Compound & Symmetry & Case & Method & Remark & Result \\
\hline
ThOsSi3 & I4mm & neutral Si vacancy (5-fold site), 25-atom cell, from the pure elements & PET-MAD-S 1.6 (machine-learned potential) & - & formation energy E_f 1.65 eV \\
niobium sulfide (Nb5S4) & I4/m, tetragonal & (1 0 1)-oriented surface, slab thickness = 12.5 Å & AM05 & - & N(E) within ~0.2 eV of EF 0.593 states/eV per atom \\
intermetallic InGaBi2 & - & (110) thin film, film thickness ~13 Å, plane indexed on the ordered lattice, As replacing the outermost Bi atoms & r2SCAN & doubtful & N(E) within ~0.2 eV of EF 0.405 states/eV per atom \\
intermetallic RuIr2Cu2Al4 & C2, monoclinic & Mn_Ru, sublattice concentration 1/4 & LDA & doubtful: it includes the strain energy of another functional's geometry & ΔE_sub -0.57 eV \\
Ti4RuIr7Al4 & I41/amd & far pair & HSE06 & - & N(E) within ~0.4 eV of EF 0.219 states/eV per atom \\
intermetallic ScHfCuGa & F-43m, cubic & - & MACE-MPA-0 (machine-learned potential) & - & minimum optical phonon frequency ω_min at the Γ point (imaginary modes negative) 59.42 1/cm \\
FePd3Au & C2/c & (001) surface, 9.0 Å film & r2SCAN & - & magnetization M 0.84 μ_B/atom \\
intermetallic AgCu2 & - & (11-20) thin film, ~8 Å thick ({211} of the parent cubic lattice) & HSE06 & - & calculated energy band gap 0.00 eV \\
platinum & - & (111) thin film, ~9 Å thick & PBEsol+SOC & - & WF 5.79 eV \\
titanium tantalum tungsten nitride (Ti2TaW2N5) & P3m1, trigonal & O_i[0], 40-atom supercell, elemental reference states & PBEsol & - & formation energy E_f 0.36 eV \\
titanium platinum telluride (Ti6PtTe2) & P-62m, hexagonal & (10-10)-oriented surface, slab thickness = 18.7 Å & r²SCAN+SOC & - & N(E) within ~0.2 eV of EF 0.966 states/eV per atom \\
Sn4Ge4Se5Te3 & Pm, monoclinic & - & rev-vdW-DF2 & - & directional harmonic mean hole mass ⟨1/mh*⟩⁻¹ 0.289 m_e \\
BaLaNO & R3m & (11-20) surface, 5.7 Å film & vdW-DF & - & valence band maximum below the vacuum level 1.67 eV \\
magnesium silicide(0 1 0) & Pnma, orthorhombic & slab thickness = 6.3 Å & PBEsol & - & WF 4.25 eV \\
strontium zinc antimonide (SrZnSb2) & Pnma, orthorhombic & (0 0 1)-oriented surface, slab thickness = 11.0 Å & PET-OMAD-S (machine-learned potential) & - & E_surf 0.60 J/m^2 \\
Li3LaNb4O12 & Im-3 & - & BEEF-vdW & - & N(E) within ~0.4 eV of EF 0.207 states/eV per atom \\
intermetallic Sc2Pt5Zn(1 0 0) & Pbam, orthorhombic & slab thickness = 8.3 Å & r²SCAN+SOC & doubtful: it includes the strain energy of another functional's geometry & E_surf 2.10 J/m^2 \\
lanthanum bismuth oxide (La3BiO) & R-3m, rhombohedral & - & PBEsol & - & N(E) within ~0.4 eV of EF 1.041 states/eV per atom \\
intermetallic Au2Al(0 1 0) & Cmc2_1, orthorhombic & slab thickness = 4.4 Å & PET-OMat-S (machine-learned potential) & - & E_surf 0.86 J/m^2 \\
Na2Fe2OSe2(1 0 0) & I4/mmm, tetragonal & slab thickness = 10.0 Å & PBEsol+DMFT & - & calculated energy band gap 0.00 eV \\
Ti4NiAl7 & Immm & (001) surface, 12.0 Å film & HSE06 & - & calculated energy band gap 0.00 eV \\
V4Ru4Ni5 & I4/m & (101) surface, 10.4 Å film & r2SCAN & - & WF 4.27 eV \\
yttrium lead telluride (Y2PbTe4) & P-1, triclinic & Vac_Te[0] (4-fold site), 35-atom host supercell & r2SCAN & doubtful: the moment doesn't fit the electron count, so bands are partly filled on this k-mesh & calculated largest gap near EF 0.804 eV; calculated highest occupied to lowest unoccupied eigenvalue gap 0.000 eV \\
hafnium selenide (HfSe) & I4_1md, tetragonal & (1 0 0)-oriented surface, slab thickness = 7.0 Å & PBEsol & - & E_surf 1.52 J/m^2 \\
intermetallic Mg4LaZn8 & C2/m, monoclinic & - & PBEsol & - & N(E) within ~0.4 eV of EF 0.301 states/eV per atom \\
intermetallic Ca2LaCu & P4mm, tetragonal & - & HSE06 & - & N(E) within ~0.4 eV of EF 0.920 states/eV per atom \\
In2AlGa3Te5Se & Cm, monoclinic & - & rev-vdW-DF2 & - & electron band mass 0.16 m_e \\
Al4P2AsSb(11-20) & P3m1, trigonal & slab thickness = 6.0 Å & PBEsol+D3(BJ) & - & valence band maximum below the vacuum level 5.24 eV \\
pyrochlore lutetium stannate & - & La_Lu, sublattice concentration 1/8 & PBEsol & - & ΔE_sub -0.06 eV \\
hexagonal YH3O3(0001) & - & slab thickness = 5.2 Å & vdW-DF-cx & doubtful: it includes the strain energy of another functional's geometry & E_surf 1.03 J/m^2 \\
H-phase Ti2AlC & - & Pt_Al, sublattice concentration 1/8 & PBEsol & - & ΔE_sub -0.11 eV \\
Ba4Cd2AsP3 & Cm, monoclinic & - & PBEsol & - & mixing enthalpy with respect to Ibam Ba2CdAs2 and Ibam Ba2CdP2 1.348 meV per atom \\